Calculated properties

## 4H-SiC in P63mc, interstitial H next to interstitial H, 4H polytype, charge -1, spin 1/2, about C1 symmetry
DFT-HSE06 results
remark: this charge is never the stable one
total spin-up minus spin-down population of the C atoms: 0.35 electrons
total spin-up minus spin-down population of the H atoms: 0.47 electrons
total spin-up minus spin-down population of the Si atoms: 0.18 electrons